Compound  Case  Functional  Charge on Pt in the first product from Hirshfeld population analysis [e]  Newly formed O–H bond distance in product 2 [angstrom]  Mayer bond index for the O-H bond formed in the second product  Charge on the oxygen centre in the second product by Hirshfeld partitioning [e]
the gas-phase abstraction Pt(acac)2 + OH → Pt(CH3C(O)CHC(CH2)O)(acac) + H2O  acac: acetylacetonate  ωB97X-D3(BJ)  0.34  0.96  1.00  -0.33